| crystal | system | method | remark | lower limit of log10 of the uptake rate on CoSi₂(111) over that on SiO₂ at 150 °C | lower limit of log10 of the uptake rate on CoSi₂(111) over that on SiO₂ at 250 °C | lower limit of log10 of the uptake rate on CoSi₂(111) over that on SiO₂ at 350 °C | upper limit of lg(R_CoSi₂(111)/R_SiO₂) at T = 150 °C | upper limit of lg(R_CoSi₂(111)/R_SiO₂) at T = 250 °C | upper limit of lg(R_CoSi₂(111)/R_SiO₂) at T = 350 °C |
|---|---|---|---|---|---|---|---|---|---|
| bare CoSi2(111), ending in a Si-Co-Si trilayer versus amorphous SiO2 with 4.1 OH per nm² | initial uptake of Mo(CO)6 with no inhibitor, precursor partial pressure 10 Pa | transition-state theory on optB88-vdW//r2SCAN+rVV10 (no better than guessing on published processes) | r2SCAN+rVV10 missed its lab check on sticking probabilities; first steps on ideal surfaces, not a film's selectivity; one patch of a glass that a learned potential made; the limits are for a further step that takes 1 s or no time; the slab has a lower form; this approach missed its lab check on selectivity; uptake on CoSi2(111) is rough | -1.3 | -4.0 | -5.9 | -0.3 | -0.9 | -1.3 |